Relaxed structures from a DFT study of interstitial Al at the C core of the basal 30° Shockley partial in SiC (P63mc)

They can include metastable forms and reference structures, such as a clean host or a free molecule. Learned potentials proposed many of the starting structures, and made any amorphous part.

The defect in the dipole's cell (AlC448Si448, charge +1), relaxed in r2SCAN:
897
Lattice="19.1785 -20.1684 -0.681 18.2296 20.1684 0.7312 0 0 12.3107" pbc="T T T"
Si 20.823 -2.2 0.133
C 15.377 -0.332 0.081
C 17.267 -17.957 0.191
Si 20.832 -17.333 0.194
C 20.886 -15.443 0.249
C 20.899 -5.353 0.242
Si 19.11 -4.73 0.229
C 19.055 -2.834 0.158
C 24.434 -2.8 0.186
Si 15.499 -2.221 0.196
Si 26.21 -2.137 0.197
C 15.551 -15.434 0.285
Si 19.112 -14.809 0.259
C 19.141 -12.914 0.29
C 24.499 -12.924 0.315
Si 15.584 -12.288 0.323
Si 20.925 -12.29 0.291
C 15.592 -10.401 0.322
C 20.933 -10.398 0.302
Si 17.37 -9.773 0.301
Si 22.715 -9.762 0.324
C 17.362 -7.879 0.284
C 22.707 -7.861 0.318
Si 15.584 -7.264 0.299
Si 20.921 -7.245 0.284
C 15.561 -5.375 0.271
Si 13.784 -4.765 0.318
Si 24.476 -4.696 0.279
C 13.737 -2.867 0.283
C 13.805 -12.902 0.363
C 10.258 -10.387 0.425
C 26.288 -10.403 0.385
Si 12.036 -9.773 0.374
C 12.033 -7.884 0.355
Si 10.255 -7.275 0.411
Si 26.285 -7.211 0.392
C 10.254 -5.381 0.42
C 26.281 -5.3 0.359
Si 11.898 0.389 0.363
Si 28.07 -9.767 0.451
C 28.067 -7.856 0.477
Si 8.468 -4.788 0.508
Si 29.894 -4.698 0.543
C 10.277 -0.476 0.521
C 31.672 -5.35 0.597
C 8.463 -2.905 0.572
C 29.938 -2.801 0.604
Si 10.198 -2.334 0.592
Si 4.999 -2.218 0.648
C 3.221 -2.843 0.662
Si 31.751 -2.191 0.689
C 5.091 -0.326 0.736
Si 8.632 0.268 0.728
C 31.878 -0.297 0.836
Si 3.329 0.312 0.768
Si 35.416 0.322 0.837
Si 30.141 0.345 0.91
C 3.425 2.202 0.872
Si 7.033 2.8 0.944
C 8.822 2.135 1.008
C 30.201 2.243 1.025
Si 33.737 2.845 0.961
C 7.083 4.692 0.998
Si 5.297 5.343 0.966
Si 7.11 7.862 1.041
Si 28.48 2.972 1.142
Si 10.695 5.303 1.127
Si 32.016 5.375 1.069
C 10.689 7.213 1.125
C 28.49 4.829 1.163
Si 26.71 5.421 1.24
C 26.709 7.3 1.231
Si 12.473 7.857 1.207
Si 28.488 7.905 1.171
C 12.464 9.755 1.217
Si 24.925 10.4 1.226
C 24.928 12.283 1.221
Si 12.471 12.924 1.248
C 24.999 2.253 1.315
C 12.505 4.707 1.268
C 23.183 4.754 1.322
Si 16.082 5.353 1.329
Si 21.407 5.374 1.343
C 16.053 7.247 1.284
C 21.385 7.266 1.309
Si 17.83 7.878 1.305
Si 23.155 7.897 1.284
C 17.818 9.766 1.293
C 23.15 9.778 1.265
Si 14.248 10.392 1.262
Si 19.596 10.4 1.292
C 14.252 12.291 1.282
C 19.602 12.293 1.299
Si 17.825 12.916 1.308
Si 23.156 12.909 1.268
C 17.85 14.805 1.338
C 23.174 14.795 1.298
Si 16.078 15.439 1.338
Si 21.407 15.432 1.335
Si 25.076 0.353 1.437
C 14.354 2.194 1.433
C 19.709 2.216 1.428
Si 12.544 2.833 1.385
Si 17.925 2.839 1.428
Si 23.226 2.866 1.372
C 17.868 4.726 1.359
C 16.129 17.334 1.399
Si 17.917 17.964 1.416
C 23.345 -0.297 1.526
Si 19.813 0.321 1.532
C 17.997 19.859 1.494
C 18.06 -0.322 1.571
Si 14.526 0.302 1.643
C 19.928 -17.959 1.719
Si 18.163 -17.329 1.738
C 16.399 -2.848 1.731
C 21.733 -2.823 1.694
Si 18.159 -2.21 1.685
Si 23.505 -2.181 1.689
C 18.213 -15.439 1.793
Si 16.445 -14.806 1.823
Si 21.787 -14.812 1.798
C 21.817 -12.914 1.829
Si 18.251 -12.291 1.834
C 18.26 -10.402 1.839
Si 20.04 -9.769 1.838
C 14.701 -7.888 1.847
C 20.032 -7.872 1.824
Si 18.251 -7.256 1.816
C 18.229 -5.366 1.78
C 23.584 -5.335 1.819
Si 16.448 -4.744 1.793
Si 21.786 -4.718 1.775
C 27.207 -2.721 1.816
Si 12.865 -2.25 1.843
C 12.793 -0.36 1.798
C 16.47 -12.912 1.853
Si 12.924 -12.276 1.912
Si 23.604 -12.292 1.851
C 12.928 -10.396 1.904
C 23.61 -10.396 1.869
Si 14.706 -9.777 1.867
Si 25.394 -9.759 1.914
C 25.389 -7.848 1.92
Si 12.923 -7.282 1.886
Si 23.599 -7.23 1.861
C 12.912 -5.4 1.873
Si 27.191 -4.654 1.904
Si 9.364 -9.774 1.971
C 9.363 -7.892 1.955
Si 7.585 -7.28 2.022
Si 28.965 -7.223 2.034
C 7.592 -5.403 2.049
Si 11.138 -4.803 1.971
C 11.128 -2.917 2.029
C 28.975 -5.318 2.051
Si 5.828 -4.753 2.108
Si 7.622 -2.246 2.15
Si 29.051 -2.159 2.144
Si 32.579 -4.722 2.159
C 5.855 -2.86 2.172
C 32.629 -2.825 2.227
Si 2.343 -2.208 2.213
Si 34.427 -2.2 2.265
C 7.741 -0.356 2.251
C 2.42 -0.313 2.287
Si 0.663 0.319 2.312
Si 5.982 0.296 2.3
Si 27.636 0.551 2.348
C 34.516 -0.305 2.364
Si 32.759 0.33 2.401
C 6.109 2.183 2.45
Si 4.332 2.826 2.433
C 29.273 -0.293 2.455
C 32.843 2.22 2.495
C 4.388 4.717 2.489
Si 9.773 2.735 2.628
Si 31.091 2.861 2.566
C 9.792 4.648 2.63
C 31.124 4.751 2.614
Si 7.996 5.313 2.562
C 8.007 7.223 2.586
C 27.62 2.37 2.705
Si 29.37 5.418 2.694
C 29.376 7.297 2.702
Si 9.791 7.852 2.655
C 9.787 9.756 2.68
Si 11.569 10.395 2.746
Si 25.853 2.918 2.825
C 25.828 4.792 2.798
Si 13.404 5.345 2.808
Si 24.055 5.398 2.845
C 13.378 7.239 2.764
C 24.043 7.283 2.821
Si 15.158 7.872 2.812
Si 20.495 7.885 2.846
Si 25.818 7.904 2.777
C 15.145 9.762 2.807
C 20.486 9.771 2.829
C 25.815 9.78 2.757
Si 16.926 10.397 2.829
Si 22.261 10.403 2.808
C 11.569 12.301 2.772
C 16.931 12.292 2.842
C 22.266 12.292 2.809
Si 15.151 12.917 2.83
Si 20.493 12.915 2.838
C 11.61 2.132 2.896
C 22.36 2.23 2.93
C 15.197 4.719 2.872
C 20.529 4.737 2.893
Si 18.75 5.363 2.89
C 18.722 7.256 2.85
C 15.176 14.808 2.861
C 20.514 14.802 2.868
Si 18.745 15.437 2.886
C 18.792 17.33 2.943
C 26.055 -0.246 2.991
Si 22.452 0.336 3.045
C 17.05 2.208 2.98
Si 15.255 2.833 2.959
Si 20.583 2.849 2.953
C 20.705 -0.311 3.091
Si 17.186 0.313 3.102
C 19.057 -2.835 3.237
Si 20.823 -2.199 3.213
C 15.455 -0.337 3.156
C 17.266 -17.956 3.268
Si 20.827 -17.33 3.272
C 20.883 -15.44 3.327
Si 19.11 -14.808 3.337
C 15.576 -5.383 3.348
C 20.9 -5.354 3.321
Si 19.112 -4.731 3.307
C 13.777 -2.882 3.345
C 24.449 -2.787 3.262
Si 15.522 -2.226 3.269
Si 26.238 -2.117 3.281
Si 11.808 0.25 3.322
C 15.551 -15.433 3.362
C 13.806 -12.904 3.44
C 19.139 -12.913 3.368
C 24.498 -12.923 3.392
Si 15.585 -12.291 3.4
Si 20.924 -12.289 3.369
C 15.595 -10.406 3.399
C 20.932 -10.398 3.38
Si 17.372 -9.776 3.379
Si 22.714 -9.763 3.402
C 12.034 -7.9 3.433
C 17.368 -7.883 3.361
C 22.707 -7.863 3.396
Si 15.591 -7.27 3.377
Si 20.922 -7.246 3.362
C 26.283 -5.299 3.435
Si 13.802 -4.774 3.39
Si 24.481 -4.689 3.356
C 10.256 -10.391 3.502
C 26.288 -10.403 3.463
Si 12.037 -9.782 3.451
Si 28.07 -9.766 3.529
Si 10.25 -7.305 3.488
Si 26.286 -7.211 3.469
C 10.245 -5.438 3.497
C 28.067 -7.855 3.554
Si 8.474 -4.798 3.585
Si 29.893 -4.699 3.626
C 8.475 -2.919 3.649
Si 10.234 -2.329 3.617
C 31.671 -5.35 3.675
C 3.207 -2.845 3.739
C 29.935 -2.803 3.694
Si 4.979 -2.219 3.725
Si 31.746 -2.187 3.774
C 5.051 -0.325 3.804
Si 3.306 0.315 3.839
C 31.858 -0.293 3.933
Si 8.58 0.261 3.857
Si 35.417 0.322 3.913
C 3.417 2.204 3.95
Si 30.101 0.353 4.005
Si 7.026 2.805 4.026
Si 33.736 2.846 4.038
Si 5.295 5.345 4.044
C 8.808 2.137 4.091
C 30.204 2.241 4.109
C 7.08 4.696 4.077
Si 32.017 5.374 4.146
Si 7.11 7.862 4.119
C 10.22 -0.511 4.155
Si 28.474 2.928 4.229
C 28.486 4.804 4.244
Si 10.7 5.301 4.199
C 10.692 7.213 4.202
Si 28.486 7.904 4.249
C 12.507 4.69 4.33
Si 26.712 5.415 4.319
C 26.709 7.295 4.309
Si 12.473 7.86 4.285
C 12.465 9.757 4.295
C 23.148 9.776 4.342
Si 14.249 10.393 4.34
Si 24.925 10.397 4.304
C 24.926 12.28 4.298
Si 12.471 12.924 4.326
Si 23.154 12.906 4.345
C 24.999 2.262 4.39
Si 12.547 2.8 4.425
Si 23.227 2.866 4.447
C 17.87 4.728 4.438
C 23.182 4.754 4.399
Si 16.084 5.355 4.408
Si 21.406 5.374 4.42
C 16.054 7.249 4.363
C 21.384 7.265 4.387
Si 17.83 7.879 4.383
Si 23.154 7.896 4.361
C 17.818 9.766 4.37
Si 19.596 10.4 4.37
C 14.253 12.292 4.36
C 19.602 12.292 4.376
Si 17.825 12.916 4.385
C 17.85 14.805 4.416
C 23.168 14.79 4.374
Si 16.078 15.439 4.415
Si 21.402 15.43 4.412
Si 25.115 0.37 4.498
C 14.367 2.19 4.496
C 19.713 2.216 4.508
Si 17.929 2.84 4.508
C 16.128 17.333 4.476
Si 17.915 17.964 4.492
C 23.364 -0.288 4.588
Si 19.818 0.322 4.618
C 17.996 19.859 4.569
C 18.071 -0.321 4.661
Si 14.561 0.297 4.666
C 19.925 -17.958 4.798
Si 18.161 -17.328 4.817
C 16.408 -2.85 4.813
C 21.737 -2.82 4.771
Si 18.165 -2.21 4.767
Si 23.509 -2.173 4.763
C 12.868 -0.376 4.752
C 18.212 -15.438 4.871
Si 16.444 -14.806 4.902
Si 21.785 -14.81 4.876
C 16.47 -12.913 4.932
C 21.816 -12.913 4.907
Si 18.251 -12.291 4.912
Si 23.604 -12.293 4.929
C 18.261 -10.403 4.917
C 23.61 -10.396 4.948
Si 14.71 -9.784 4.944
Si 20.04 -9.769 4.916
C 14.71 -7.899 4.924
C 20.034 -7.873 4.903
Si 18.253 -7.257 4.895
Si 23.6 -7.23 4.938
C 12.935 -5.43 4.942
C 18.233 -5.367 4.859
C 23.585 -5.335 4.894
Si 16.454 -4.745 4.871
Si 21.788 -4.717 4.852
C 27.198 -2.731 4.897
Si 12.89 -2.273 4.88
Si 12.924 -12.278 4.99
C 12.93 -10.4 4.983
Si 25.394 -9.759 4.992
C 9.359 -7.906 5.037
C 25.389 -7.847 4.998
Si 12.935 -7.299 4.96
Si 11.159 -4.857 5.013
Si 27.189 -4.657 4.982
C 11.181 -3.025 5.012
Si 9.362 -9.782 5.051
Si 7.584 -7.284 5.099
Si 28.965 -7.224 5.112
C 7.586 -5.408 5.124
C 28.973 -5.321 5.13
Si 5.821 -4.758 5.182
Si 32.581 -4.723 5.236
C 5.836 -2.87 5.242
Si 7.593 -2.251 5.201
Si 29.022 -2.147 5.223
C 32.635 -2.828 5.303
Si 2.335 -2.208 5.291
Si 34.43 -2.2 5.342
C 7.605 -0.36 5.305
C 2.411 -0.313 5.367
C 34.525 -0.306 5.44
Si 0.657 0.32 5.391
Si 5.912 0.302 5.371
C 29.161 -0.262 5.516
Si 32.771 0.331 5.471
C 6.093 2.187 5.527
Si 4.323 2.833 5.511
C 32.847 2.221 5.573
Si 31.095 2.864 5.64
C 4.385 4.721 5.566
Si 8 5.311 5.637
Si 9.795 2.738 5.688
C 9.798 4.651 5.704
C 31.126 4.753 5.691
C 8.008 7.222 5.663
Si 9.792 7.852 5.731
C 27.591 2.374 5.779
Si 29.371 5.42 5.763
C 13.376 7.234 5.838
C 29.377 7.298 5.777
C 9.787 9.756 5.758
C 25.813 9.775 5.835
Si 11.569 10.395 5.824
C 10.249 -0.524 5.909
Si 25.838 2.929 5.9
C 15.195 4.716 5.948
C 25.822 4.798 5.878
Si 13.4 5.336 5.878
Si 24.051 5.4 5.923
C 18.722 7.256 5.929
C 24.041 7.284 5.898
Si 15.156 7.87 5.89
Si 20.495 7.885 5.924
Si 25.816 7.901 5.853
C 15.144 9.76 5.885
C 20.485 9.771 5.907
Si 16.926 10.396 5.907
Si 22.261 10.401 5.886
C 11.569 12.301 5.85
C 16.931 12.291 5.92
C 22.265 12.29 5.887
Si 15.152 12.916 5.908
Si 20.492 12.914 5.916
C 15.177 14.807 5.939
C 20.512 14.801 5.946
C 25.948 -0.284 6.047
C 11.644 2.153 5.951
C 22.363 2.231 6.009
Si 15.251 2.829 6.028
Si 20.584 2.849 6.032
C 20.53 4.737 5.973
Si 18.75 5.363 5.97
Si 18.743 15.436 5.964
C 18.786 17.33 6.022
Si 22.464 0.336 6.118
Si 27.59 0.555 6.142
C 17.046 2.207 6.057
C 15.434 -0.334 6.231
C 20.714 -0.311 6.173
Si 11.882 0.263 6.173
Si 17.173 0.313 6.183
C 17.266 -17.956 6.347
C 19.06 -2.834 6.319
C 24.433 -2.8 6.341
Si 15.518 -2.223 6.342
Si 20.826 -2.199 6.292
Si 20.825 -17.329 6.35
C 15.55 -15.434 6.441
C 20.883 -15.44 6.405
Si 19.109 -14.808 6.415
C 19.139 -12.912 6.447
Si 20.924 -12.289 6.447
C 17.368 -7.882 6.44
Si 20.922 -7.245 6.44
C 15.576 -5.382 6.425
C 20.901 -5.354 6.399
Si 19.113 -4.73 6.387
Si 24.475 -4.696 6.434
C 13.773 -2.879 6.417
Si 26.21 -2.137 6.353
C 13.805 -12.903 6.52
C 24.501 -12.927 6.469
Si 15.585 -12.291 6.48
C 15.595 -10.407 6.48
C 20.933 -10.398 6.459
C 26.288 -10.403 6.54
Si 12.038 -9.783 6.529
Si 17.372 -9.776 6.458
Si 22.715 -9.763 6.48
C 12.035 -7.901 6.51
C 22.708 -7.861 6.474
Si 15.591 -7.27 6.453
Si 26.285 -7.211 6.548
C 26.281 -5.299 6.514
Si 13.801 -4.773 6.458
Si 10.256 -2.336 6.459
C 10.256 -10.392 6.583
Si 28.07 -9.767 6.607
C 28.067 -7.855 6.633
Si 10.249 -7.307 6.564
C 10.245 -5.442 6.559
Si 8.476 -4.794 6.647
Si 29.894 -4.698 6.699
C 8.487 -2.909 6.69
C 31.672 -5.35 6.752
C 3.201 -2.847 6.816
C 29.939 -2.801 6.759
Si 4.969 -2.22 6.796
Si 31.752 -2.191 6.845
Si 8.651 0.235 6.763
C 5.028 -0.327 6.887
Si 3.294 0.316 6.923
C 31.879 -0.297 6.992
Si 35.415 0.322 6.994
C 3.413 2.205 7.028
Si 30.142 0.344 7.065
C 8.845 2.107 7.147
Si 7.041 2.786 7.093
Si 33.736 2.846 7.117
Si 5.3 5.339 7.12
C 30.201 2.243 7.181
C 7.089 4.683 7.151
Si 32.016 5.374 7.225
Si 7.11 7.862 7.196
Si 28.48 2.972 7.298
C 28.49 4.828 7.319
Si 10.699 5.304 7.275
C 10.691 7.214 7.279
Si 28.487 7.902 7.328
C 12.504 4.697 7.408
Si 26.71 5.42 7.396
C 16.053 7.246 7.441
C 26.708 7.298 7.387
Si 12.473 7.856 7.362
Si 23.154 7.896 7.44
C 12.465 9.755 7.372
C 17.817 9.766 7.448
C 23.148 9.776 7.421
Si 14.249 10.392 7.418
Si 19.596 10.399 7.448
Si 24.924 10.395 7.382
C 14.253 12.291 7.437
C 24.925 12.277 7.376
Si 12.472 12.924 7.404
Si 23.153 12.905 7.423
C 25 2.253 7.472
Si 12.544 2.814 7.485
Si 23.226 2.866 7.529
C 17.866 4.726 7.517
C 23.183 4.754 7.479
Si 16.08 5.352 7.486
Si 21.406 5.373 7.5
C 21.384 7.265 7.466
Si 17.829 7.878 7.461
C 19.602 12.292 7.455
Si 17.825 12.915 7.464
C 17.849 14.805 7.495
C 23.166 14.787 7.451
Si 16.077 15.439 7.494
Si 21.4 15.429 7.489
Si 25.077 0.353 7.594
C 14.354 2.193 7.571
C 19.708 2.216 7.586
Si 17.922 2.838 7.585
C 16.127 17.334 7.556
Si 17.915 17.964 7.573
C 18.057 -0.321 7.742
C 23.346 -0.297 7.685
Si 14.504 0.302 7.725
Si 19.811 0.321 7.697
C 17.995 19.859 7.653
Si 18.159 -2.21 7.846
Si 23.506 -2.181 7.847
C 12.759 -0.363 7.766
C 19.926 -17.959 7.876
Si 18.162 -17.328 7.895
C 18.213 -15.439 7.949
C 18.229 -5.365 7.937
Si 16.448 -4.742 7.948
Si 21.786 -4.718 7.932
C 16.399 -2.846 7.891
C 21.734 -2.823 7.853
Si 12.862 -2.251 7.924
Si 16.444 -14.805 7.98
Si 21.788 -14.812 7.953
C 16.47 -12.912 8.011
C 21.817 -12.915 7.984
Si 18.251 -12.291 7.991
Si 23.606 -12.294 8.006
C 18.26 -10.402 7.996
C 23.61 -10.397 8.025
Si 14.707 -9.778 8.022
Si 20.04 -9.769 7.994
C 14.703 -7.889 8.001
C 20.032 -7.872 7.981
Si 12.926 -7.286 8.034
Si 18.251 -7.255 7.972
Si 23.599 -7.23 8.017
C 12.918 -5.405 8.014
C 23.584 -5.335 7.976
C 11.136 -2.943 7.995
C 27.207 -2.721 7.972
Si 12.924 -12.276 8.07
C 12.928 -10.397 8.063
Si 9.364 -9.775 8.131
Si 25.394 -9.76 8.069
C 9.362 -7.894 8.119
C 25.389 -7.848 8.076
Si 11.143 -4.82 8.055
Si 27.192 -4.654 8.059
Si 7.584 -7.283 8.173
Si 28.965 -7.223 8.189
C 7.588 -5.407 8.192
C 28.975 -5.318 8.207
Si 7.601 -2.25 8.242
Si 5.823 -4.756 8.254
Si 32.579 -4.722 8.315
C 5.842 -2.866 8.306
Si 29.052 -2.159 8.299
C 7.69 -0.362 8.308
C 32.629 -2.825 8.383
Si 2.34 -2.208 8.372
Si 34.427 -2.2 8.422
Si 5.954 0.295 8.411
C 2.414 -0.313 8.453
C 34.517 -0.305 8.522
Si 0.66 0.319 8.474
Si 27.636 0.551 8.503
C 29.274 -0.293 8.61
Si 32.759 0.33 8.558
C 6.109 2.179 8.598
Si 4.332 2.827 8.585
C 4.389 4.717 8.643
C 32.843 2.22 8.651
Si 31.091 2.861 8.722
Si 7.999 5.312 8.713
C 8.007 7.222 8.74
Si 9.781 2.742 8.757
C 9.793 4.651 8.778
C 31.124 4.751 8.77
Si 29.37 5.418 8.85
Si 9.791 7.851 8.809
C 9.787 9.755 8.835
C 27.62 2.37 8.861
C 13.375 7.231 8.918
C 29.376 7.297 8.859
Si 25.818 7.903 8.932
C 25.815 9.779 8.914
Si 11.569 10.394 8.901
C 11.569 12.301 8.928
C 11.627 2.179 9.022
Si 25.853 2.919 8.981
C 15.19 4.712 9.027
C 25.828 4.792 8.954
Si 13.396 5.333 8.958
Si 18.748 5.362 9.047
Si 24.056 5.398 9.001
C 18.721 7.255 9.007
C 24.043 7.283 8.976
Si 15.155 7.868 8.968
Si 20.494 7.885 9.002
C 15.143 9.759 8.963
C 20.485 9.771 8.985
Si 16.925 10.395 8.985
Si 22.261 10.402 8.965
C 16.93 12.291 8.998
C 22.266 12.291 8.966
Si 15.151 12.916 8.986
Si 20.492 12.914 8.994
C 15.176 14.808 9.018
C 20.513 14.801 9.026
Si 18.745 15.436 9.043
C 26.056 -0.247 9.147
C 17.034 2.205 9.135
C 22.358 2.23 9.087
Si 15.24 2.825 9.107
Si 20.58 2.849 9.11
C 20.528 4.737 9.05
C 18.79 17.33 9.102
Si 11.8 0.327 9.165
Si 22.45 0.336 9.204
C 15.373 -0.333 9.307
C 20.702 -0.312 9.252
Si 17.142 0.312 9.258
C 17.266 -17.956 9.425
Si 20.831 -17.333 9.427
C 19.053 -2.834 9.398
C 24.451 -2.787 9.418
Si 10.168 -2.389 9.433
Si 15.501 -2.22 9.414
Si 20.82 -2.199 9.371
Si 26.239 -2.117 9.437
C 10.191 -0.514 9.388
C 15.551 -15.433 9.518
C 20.886 -15.442 9.482
Si 19.111 -14.809 9.493
C 19.141 -12.914 9.524
C 24.5 -12.926 9.547
Si 20.925 -12.29 9.525
C 20.932 -10.398 9.536
Si 17.37 -9.773 9.535
C 17.362 -7.878 9.517
Si 15.584 -7.263 9.53
Si 20.921 -7.245 9.518
C 15.562 -5.374 9.502
C 20.898 -5.354 9.478
Si 13.785 -4.764 9.532
Si 19.11 -4.73 9.465
Si 24.482 -4.69 9.511
C 13.741 -2.862 9.48
C 13.806 -12.902 9.598
Si 15.585 -12.288 9.558
C 15.592 -10.401 9.558
C 26.288 -10.404 9.618
Si 12.036 -9.773 9.608
Si 22.714 -9.763 9.557
C 12.033 -7.885 9.588
C 22.707 -7.863 9.551
Si 10.254 -7.279 9.641
Si 26.286 -7.211 9.624
C 10.25 -5.388 9.637
C 26.284 -5.3 9.59
C 10.257 -10.386 9.661
Si 28.07 -9.767 9.684
C 28.067 -7.856 9.71
Si 8.459 -4.799 9.723
C 31.671 -5.35 9.83
Si 29.893 -4.699 9.781
C 8.449 -2.923 9.756
C 29.935 -2.803 9.849
C 3.218 -2.844 9.895
Si 4.994 -2.22 9.875
Si 31.746 -2.187 9.93
Si 8.586 0.266 9.858
C 5.081 -0.327 9.957
Si 3.323 0.312 9.998
C 31.858 -0.293 10.088
Si 35.418 0.322 10.071
C 3.424 2.202 10.104
Si 30.101 0.353 10.161
C 8.833 2.123 10.223
Si 7.037 2.797 10.172
Si 33.737 2.846 10.194
C 7.085 4.689 10.229
Si 5.298 5.341 10.198
C 30.204 2.241 10.265
Si 32.017 5.375 10.302
Si 7.11 7.862 10.274
Si 28.474 2.928 10.384
C 28.486 4.804 10.4
Si 10.696 5.3 10.354
C 10.69 7.211 10.357
Si 12.472 7.856 10.44
Si 28.487 7.907 10.406
C 12.464 9.754 10.45
C 24.999 2.262 10.545
C 12.5 4.686 10.491
Si 26.713 5.416 10.474
C 16.052 7.245 10.518
C 21.385 7.266 10.543
C 26.71 7.297 10.465
Si 17.829 7.877 10.538
Si 23.154 7.897 10.517
C 17.817 9.765 10.526
C 23.15 9.778 10.498
Si 14.248 10.391 10.495
Si 19.596 10.399 10.526
Si 24.925 10.4 10.46
C 14.252 12.291 10.515
C 19.602 12.292 10.533
C 24.928 12.284 10.455
Si 12.471 12.924 10.481
Si 17.825 12.915 10.542
Si 23.155 12.908 10.501
C 23.173 14.793 10.53
Si 12.538 2.799 10.588
Si 23.227 2.867 10.603
C 17.865 4.725 10.594
C 23.183 4.755 10.555
Si 16.079 5.35 10.563
Si 21.407 5.374 10.576
C 17.85 14.805 10.573
Si 16.078 15.439 10.572
Si 21.405 15.431 10.567
C 16.129 17.333 10.633
C 23.365 -0.289 10.743
Si 25.116 0.37 10.654
C 14.343 2.186 10.657
C 19.704 2.215 10.664
Si 17.918 2.837 10.663
Si 17.917 17.964 10.651
C 17.998 19.859 10.731
C 18.041 -0.322 10.812
Si 14.473 0.302 10.833
Si 19.801 0.32 10.771
C 21.737 -2.82 10.926
Si 18.149 -2.21 10.921
Si 23.51 -2.174 10.918
C 12.704 -0.346 10.949
C 19.93 -17.96 10.953
Si 18.164 -17.33 10.972
C 18.214 -15.44 11.027
Si 21.789 -14.813 11.031
C 18.223 -5.363 11.014
C 23.585 -5.335 11.049
Si 16.44 -4.74 11.027
Si 21.788 -4.717 11.008
C 16.382 -2.843 10.968
Si 12.91 -2.288 11.037
Si 16.445 -14.806 11.057
C 16.47 -12.912 11.088
C 21.818 -12.915 11.062
Si 12.924 -12.274 11.146
Si 18.252 -12.291 11.068
Si 23.605 -12.293 11.084
C 12.927 -10.392 11.139
C 18.26 -10.401 11.073
C 23.61 -10.396 11.102
Si 14.703 -9.772 11.099
Si 20.039 -9.768 11.072
Si 25.394 -9.759 11.147
C 14.695 -7.878 11.079
C 20.03 -7.871 11.058
Si 12.916 -7.268 11.115
Si 18.249 -7.254 11.05
Si 23.6 -7.23 11.093
C 12.898 -5.371 11.098
Si 27.189 -4.658 11.138
C 11.084 -2.849 11.146
C 27.198 -2.731 11.053
Al 10.797 -0.856 11.087
Si 9.366 -9.768 11.207
C 9.367 -7.881 11.194
C 25.389 -7.847 11.153
Si 11.119 -4.772 11.167
Si 7.586 -7.277 11.255
Si 28.965 -7.225 11.267
C 7.594 -5.398 11.28
C 28.973 -5.322 11.285
Si 5.828 -4.752 11.337
Si 32.581 -4.723 11.392
C 5.864 -2.861 11.395
Si 2.349 -2.208 11.448
Si 7.63 -2.242 11.352
Si 29.022 -2.147 11.378
C 7.728 -0.352 11.441
C 32.634 -2.828 11.458
Si 34.43 -2.2 11.498
C 2.431 -0.313 11.526
Si 0.668 0.318 11.549
Si 5.981 0.294 11.512
C 34.524 -0.306 11.596
Si 32.771 0.331 11.626
C 29.161 -0.262 11.671
C 6.113 2.181 11.678
C 32.846 2.221 11.728
Si 4.335 2.826 11.663
C 4.39 4.716 11.721
Si 31.095 2.864 11.796
C 31.126 4.753 11.847
Si 7.997 5.312 11.793
C 8.007 7.222 11.818
C 27.591 2.374 11.934
Si 9.779 2.74 11.857
C 9.793 4.649 11.86
Si 29.371 5.421 11.919
C 29.377 7.299 11.933
Si 9.791 7.851 11.887
C 9.787 9.755 11.913
C 25.822 4.8 12.033
Si 13.396 5.335 12.037
C 13.375 7.232 11.995
Si 15.155 7.869 12.045
Si 25.819 7.906 12.009
C 15.143 9.76 12.04
C 25.817 9.783 11.99
Si 11.569 10.394 11.979
Si 22.261 10.403 12.042
C 11.569 12.3 12.005
C 22.267 12.293 12.043
Si 25.838 2.93 12.055
C 15.19 4.712 12.104
C 20.53 4.736 12.126
Si 18.749 5.362 12.123
Si 24.052 5.402 12.078
C 18.722 7.256 12.083
C 24.043 7.287 12.054
Si 20.495 7.885 12.079
C 20.486 9.771 12.063
Si 16.925 10.395 12.062
C 16.931 12.291 12.075
Si 15.151 12.916 12.064
Si 20.493 12.916 12.072
C 15.177 14.807 12.095
C 20.516 14.803 12.102
Si 18.746 15.437 12.12
C 25.949 -0.285 12.202
C 11.639 2.185 12.151
C 17.035 2.205 12.214
C 22.362 2.23 12.163
Si 15.24 2.826 12.192
Si 20.582 2.848 12.185
C 18.795 17.331 12.178
C 20.71 -0.312 12.32
Si 17.144 0.312 12.335
Si 22.462 0.336 12.269
Si 27.59 0.555 12.297
